DFT results

wurtzite GaN [No. 186], Li–Mn defect pair (Li_i–Mn_Ga), spin-5/2 center with charge 0, near-Cs symmetry; r2SCAN on HSE06 geometries; net spin on all the Ga atoms 0.13 electrons; net spin on all the Li atoms 0.04 electrons; net spin on all the Mn atoms 4.44 electrons; net spin on all the N atoms 0.40 electrons
beta-Ga2O3 [C2/m], Li on Ga's site next to interstitial H, charge +1, spin 1, on the Ga site with 4 O at a mean 1.84 Å, about Cs symmetry; HSE06 hybrid DFT; net spin on all the Ga atoms -0.04 electrons; net spin on all the H atoms 0.00 electrons; net spin on all the Li atoms -0.01 electrons; net spin on all the O atoms 2.05 electrons